DFT results

1. Cl6 Gd1 Na2 Tl1 [P21, #4], (001) surface: r²SCAN surface energy γ 0.18 J m-2
2. zinc blende AlP [F-43m, #216], (110) surface: HSE06, as a correction to r2SCAN+rVV10 ionization potential from the HSE06 hybrid functional 6.19 eV, EA (HSE06, most stable surface) 3.92 eV
3. Mg8Al15OsO32 [R-3m]: r²SCAN bulk elastic modulus 199 GPa
4. Bi7 Ge8 Te20 Zr1 [P3m1, #156]: r2SCAN+D4 net magnetization 0.00 Bohr magnetons per atom